First-principles data

MgO [Fm-3m], Ti on Mg's site / r2SCAN with HSE06 band edges / number of unpaired electrons in the +2 charge state 0.00 / number of unpaired electrons in the +1 charge state 1 / number of unpaired electrons in the 0 charge state 2
silver nickel fluoride AgNiF5 [No. 15], (100)-oriented surface, terminated by F over F and AgNiF, from the bulk band edges / r2SCAN+U / E_vac − E_VBM 8.52 eV